First-principles data

formula  system  functional  remark  ⁶⁷Zn quadrupole coupling constant (C_Q) [MHz]
amorphous InGaZnO4 of low density (4.75 g/cm³)  Zn atom (bonded to 4 O; 3.95 Å from the defect) at an O vacancy holding one H (charge +1; as H on metal; the missing O was bonded to 2 In, 1 Ga and 1 Zn; nearest metals Zn at 2.1 Å, Ga at 2.2 Å, In at 2.6 Å, In at 2.7 Å and Ga at 3.3 Å)  HSE06 on r²SCAN geometries  such values missed their lab check; a learned potential made the glass  32.1